First-principles data

crystal & case & functional & internuclear separation R(B–S) [Å] \\
\hline
gaseous BS⁻ & singlet, anion of: boron monosulfide & ωB97X-D3(BJ) & 1.681 \\